Formula	Case	Theory	Remark	Result
amorphous Ga-Zn-O with Ga:Zn = 1:1	O atom (bonded to 1 Ga and 3 Zn; 3.92 Å from the defect) at interstitial H (charge +1; as a hydroxyl; nearest metals Zn at 2.5 Å, Ga at 2.5 Å, Zn at 2.5 Å, Zn at 2.6 Å and Ga at 2.8 Å)	DFT (r2SCAN)	such values missed their lab check; a learned potential made the glass; includes a lasting rearrangement of the glass	quadrupole coupling C_Q of ¹⁷O 4.18 MHz; field-gradient asymmetry η 0.53
Si0.5Ge0.5(100)-(2×1), with one H on each dimer atom	W atom (in F5W; bonded to 5 F, and to Si of the surface) of the adsorbed product of the step Si-H* + WF6 → Si-WF5* + HF, coverage 0.82 per nm²	r2SCAN ΔSCF on r2SCAN+rVV10 geometries	its lab check passed, but had no case like this; one random arrangement of the alloy; its calibration, in a metal, may not carry over; the product may have lower forms; less sure, as electrons probably drifted into a level that the hole pulls down; less sure for a transition metal in a compound	core-level W 4f7/2 binding energy (from the vacuum level of the adsorbate-free surface, calibrated to one measured line) 40.02 eV
amorphous indium gallium zinc oxide with an atomic ratio of In:Ga:Zn = 2:3:1	In atom (neighbours O at 2.08, 2.12, 2.15 and 2.30 Å; H at 1.82 Å; nearest metal Ga at 3.18 Å; 1.82 Å from the defect) at an O vacancy holding two H (charge 0; as two H on metals; the missing O was bonded to 2 In and 2 Ga; nearest metals Ga at 2.2 Å, In at 2.3 Å, In at 2.4 Å, Ga at 2.5 Å and In at 3.4 Å)	LAK on r2SCAN geometries	such values missed their lab check, which had only other elements; a learned potential made the glass	quadrupole coupling C_Q of ¹¹⁵In 134 MHz; field-gradient asymmetry η 0.43
4H-carborundum	carbon on the silicon site paired with a fluorine-for-carbon substitution, 4H polytype, charge +2, spin 1/2, on the hexagonal site of Si and the quasi-cubic site of C, about Cs symmetry, nucleus: Si with 4 C at 1.88 to 1.93 Å, 3.03 Å from the atom with the most spin, mean of 2 alike	r2SCAN on HSE06 geometries	-	net spin on the atom (in its Voronoi cell) 0.017 electrons